Task: estimate the DD-RSH-CAM+SOC result for tetragonal Rb₂CdF₂Cl₂ [I4/mmm] (pressure: 4.5 GPa).
Answer: computed min. direct gap 8.191 eV

Task: estimate the rVV10 result for rhombohedral Sc₂S₂Te [R3m] (remark: doubtful: the gap is so narrow that the bands may be crossed or inverted).
Answer: computed bandgap 0.1 eV

Task: estimate the DFT-LDA result for hexagonal rubidium sodium phosphide (Rb₂NaP) [P6₃/mmc] (+1.5% isotropic strain within the (0001) plane) (remark: without LO-TO splitting).
Answer: ω_max(Γ) 178 cm-1

Task: estimate the HISS result for cubic NbIrCuAl intermetallic [F4̄3m].
Answer: volume per atom 14 Å3/atom